[PBE] CsCl-type MgAu, neutral magnesium vacancy, 32-atom supercell: average nearest-neighbor outward relaxation at the defect site = -0.018 Å, largest host-atom relaxation distance = 0.051 Å
[r²SCAN] Cd₆Se₅Te [P1, #1], neutral selenium vacancy (site 3 of 5), 24-atom supercell: average nearest-neighbor outward relaxation at the defect site = -0.207 Å, largest host-atom relaxation distance = 1.064 Å
[r²SCAN] TiZrBa₂O₆ [Fm-3m, #225], neutral zirconium vacancy, 40-atom supercell: average nearest-neighbor outward relaxation at the defect site = 0.111 Å, largest host-atom relaxation distance = 0.117 Å
[PBEsol] ZrHfO₄ [P-4m2, #115], neutral hafnium-on-zirconium antisite, 48-atom supercell: average nearest-neighbor outward relaxation at the defect site = -0.008 Å, largest host-atom relaxation distance = 0.009 Å
[LDA] Li5AgCl6 [C2/m], neutral Li vacancy (site 3 of 3), 24-atom cell: average nearest-neighbor outward relaxation at the defect site = 0.044 Å, largest host-atom relaxation distance = 0.150 Å
[LDA] SnGe₂SiO₈ [C2/m, #12], neutral oxygen vacancy (next to 2 Ge and 1 Si), 36-atom supercell: average nearest-neighbor outward relaxation at the defect site = 0.037 Å, largest host-atom relaxation distance = 0.441 Å
[PBEsol] GaInSc₂N₄ [R-3m, #166], neutral scandium vacancy, 32-atom supercell: average nearest-neighbor outward relaxation at the defect site = 0.117 Å, largest host-atom relaxation distance = 0.128 Å
[PBEsol] NbTaTiN₃ [Pmm2, #25], neutral tantalum-on-titanium antisite, 24-atom supercell: average nearest-neighbor outward relaxation at the defect site = 0.006 Å, largest host-atom relaxation distance = 0.027 Å
[PBEsol] AuPt [P4/mmm, #123], neutral platinum vacancy, 32-atom supercell: average nearest-neighbor outward relaxation at the defect site = -0.039 Å, largest host-atom relaxation distance = 0.068 Å
[PBEsol] AlNbCSi [R3m], neutral Si-on-Al antisite, 28-atom cell: average nearest-neighbor outward relaxation at the defect site = -0.067 Å, largest host-atom relaxation distance = 0.069 Å
[PBE] CuCoSi₄ [R-3m, #166], neutral copper-on-silicon antisite (10-fold site), 24-atom supercell: average nearest-neighbor outward relaxation at the defect site = -0.016 Å, largest host-atom relaxation distance = 0.219 Å
[PBEsol] GeSiN₂O [P2₁, #4], neutral oxygen vacancy, 30-atom supercell: average nearest-neighbor outward relaxation at the defect site = -0.256 Å, largest host-atom relaxation distance = 0.374 Å
[PBEsol] TiZrHfN₃ [Imm2, #44], neutral titanium vacancy, 30-atom supercell: average nearest-neighbor outward relaxation at the defect site = 0.119 Å, largest host-atom relaxation distance = 0.157 Å
[PBEsol] Pd₃Pt₂Ti₃Si₈ [Pm, #6], neutral platinum vacancy (11-fold site), 32-atom supercell: average nearest-neighbor outward relaxation at the defect site = -0.068 Å, largest host-atom relaxation distance = 0.318 Å
[PBE] SiGe [R-3m, #166], neutral germanium-on-silicon antisite, 52-atom supercell: average nearest-neighbor outward relaxation at the defect site = 0.045 Å, largest host-atom relaxation distance = 0.046 Å
[PBEsol] BaB₆ [R-3m, #166], neutral boron vacancy, +3% biaxial strain in the (111) plane, 28-atom supercell: average nearest-neighbor outward relaxation at the defect site = 0.111 Å, largest host-atom relaxation distance = 0.230 Å